First-principles data

[LDA (VWN)] cubic LaSi2 (No. 213): density of states within about 0.4 eV of the Fermi level = 0.728 states/eV per atom
[RPBE] ScInN2 (C2/m), +2% biaxial strain in the (001) plane, other dimensions held: computed band gap = 1.80 eV